First-principles data

Crystal & Symmetry & Functional & E_f [eV per atom] \\
\hline
Li6OF4 & C2/m & r2SCAN meta-GGA & -2.74 \\
HeAl2F6 & Fd-3m & r2SCAN meta-GGA & -3.42 \\